compound & system & theory & remark & ²H quadrupole coupling constant C_Q [MHz] & asymmetry η_Q of the quadrupole coupling tensor \\
\hline
amorphous InGaZnO4 quenched at 3 K/ps & H atom (neighbours Zn at 1.60 Å (which has 3 O), Ga at 1.97 Å (4 O), Zn at 2.24 Å (4 O); nearest O at 2.25 and 2.48 Å) at interstitial H (charge -1; as H on metal; nearest metals Zn at 1.6 Å, Ga at 2.0 Å, Zn at 2.2 Å, Zn at 2.8 Å and Ga at 2.9 Å) & DFT (r2SCAN) & such values missed their lab check, which had only other elements; a learned potential made the glass; usually not the lowest form at this charge & 0.072 & 0.17 \\